r2SCAN gives N in the symmetric tilt Σ3(112)/[1-10] GB of fcc Cu (most stable interstitial site, one solute atom per 0.63 nm²) (remark: this method missed its lab check) a ΔE_seg from a bulk Cu interstitial site (negative = attractive) of -0.39 eV.